First-principles data

## skutterudite Co₂Ge₃S₃, S vacancy, 18f position, fractional coordinates 0.05, 0.45, 0.1, synthesis conditions most favouring the defect
r2SCAN with HSE06 band edges results
remark: further charges may be stable
charge-state +2 formation energy (E_F at the VB maximum): 2.59 eV
charge-state +1 formation energy (E_F at the VB maximum): 2.48 eV
charge-state 0 formation energy (E_F at the VB maximum): 2.36 eV
charge-state -1 formation energy (E_F at the VB maximum): 3.23 eV
charge-state -2 formation energy (E_F at the VB maximum): 4.27 eV

## Ga₂FeZr₆ (101̄0) surface (P6̄2m, #189), outermost layer Zr, subsurface Ga
r²SCAN results
surface energy: 1.73 J/m^2